Simulation summary

Crystal, Space group, System, Theory, Remark, M_tot per cell [μ_B], Highest spin magnetic moment among all atomic sites [μ_B]
Ga2NAs, P3m1, "neutral N vacancy (site 2 of 2), 32-atom cell", GGA-PBEsol, doubtful, 0.004, 0.000
kesterite-type SnZnCu2S4, -, "Mn_Cu center (site 2 of 2), 12.5% Mn doping, -0.8% biaxial strain in the (001) plane", SCAN, "doubtful: the moment doesn't fit the electron count, so bands are partly filled on this k-mesh", 4.392, 4.169